Simulation summary

| formula | case | functional | remark | log₁₀ of the net reaction rate per surface site (s⁻¹) at 150 °C, side reactions ignored | log₁₀ of the net reaction rate per surface site (s⁻¹) at 250 °C, side reactions ignored | log₁₀ of the net reaction rate per surface site (s⁻¹) at 350 °C, side reactions ignored |
|---|---|---|---|---|---|---|
| hydroxylated monoclinic ZrO2(-111), with 4.5 bridging OH per nm² | reaction O-H* + Hf(NMe2)4 → O-Hf(NMe2)3* + HNMe2 (Hf(NMe2)4 = tetrakis(dimethylamido)hafnium) at a full inhibitor layer of (dimethylamino)trimethylsilane (bound by SiMe3(NMe2) + H* → SiC3H9* + C2H7N; 3.0 per nm²), 1.33 nm² cell, gas at 10 Pa | transition-state theory on optB88-vdW//r²SCAN+rVV10 | not checked against measurements; from a constrained structure, not a true saddle; the final products' energy is unknown; with estimated vibrations | -45.9 | -38.7 | -33.8 |
| clean W(110) surface | reaction [C2H5O]* + HfCp(NMe2)3 → NMe2* + [C2H5O]Hf(C5H5)(NMe2)2 (HfCp(NMe2)3 = (cyclopentadienyl)tris(dimethylamido)hafnium) at a full inhibitor layer of ethanol (bound by EtOH → C2H5O* + ½ H2; 6.7 per nm²), surface cell area 1.48 nm², p = 10 Pa | transition-state theory on r²SCAN+rVV10 | not checked against measurements; an inhibitor lifts off the surface, over an unknown barrier; from a constrained structure, not a true saddle; the final products' energy is unknown; with estimated vibrations | -52.9 | -44.2 | -38.2 |
| bare TiN(100) surface | reaction Mo(PhEt)2 → Mo(PhEt)* + PhEt* (Mo(PhEt)2 = bis(ethylbenzene)molybdenum) at a full inhibitor layer of bis(dimethylamino)dimethylsilane (bound by SiMe2(NMe2)2 → SiC4H12N* + C2H6N*; 1.1 per nm²), less one molecule per cell,, surface cell area 1.78 nm², p = 10 Pa | transition-state theory on rev-vdW-DF2//r²SCAN+rVV10 | not checked against measurements; a by-product's leaving isn't counted; a structure isn't fully relaxed; from a constrained structure, not a true saddle; with estimated vibrations | 4.2 | 3.9 | 1.4 |
| methylated a-SiO₂ representing SiOCH, with surface densities of 2.8 nm⁻² for Si-CH₃ and 1.4 nm⁻² for OH | reaction O-[C3H9Si]* + HfCl4 → O-HfCl3* + [C3H9Si]Cl at a full inhibitor layer of (dimethylamino)trimethylsilane (bound by SiMe3(NMe2) + H* → SiC3H9* + C2H7N; 0.7 per nm²), surface cell area 1.45 nm², p = 10 Pa | transition-state theory on r²SCAN+rVV10 | not checked against measurements; one patch of a glass that a learned potential made; the slab may have a lower form; with estimated vibrations | -10.8 | -8.7 | -7.3 |